Computed values

CuBa2PoO6 (No. 225), neutral Cu-on-Po antisite, 40-atom supercell; r²SCAN; D(E) averaged from about 0.4 eV below to about 0.4 eV above E_F: 0.372 states/eV per atom